| Formula | Symmetry | System | Theory | Result |
|---|---|---|---|---|
| AlAs3BGa | P3m1 | under biaxial strain of +3% in the (0001) plane, other dimensions fixed | SOGGA11 | strain energy 20.01 meV atom⁻¹; mean in-plane stress σ∥ (positive = tensile) 5.124 GPa |
| MoTe6V2 | C2/m | under uniaxial strain of -1.5% in the [010] direction | HSE06+D3(BJ) | strain energy 2.223 meV atom⁻¹; stress along the uniaxial loading direction (positive for tension) -2.046 GPa |
| hcp Ag | - | under biaxial strain of -2% in the (11-20) plane | EAM (force field) | strain energy 6.487 meV atom⁻¹; mean in-plane stress σ∥ (positive = tensile) -2.933 GPa |
| Hg3SSe2 | P3m1 | -2.4% uniaxial strain along [11-20], other dimensions held | PBE0 | strain energy 4.407 meV atom⁻¹; stress along the uniaxial loading direction (positive for tension) -2.044 GPa |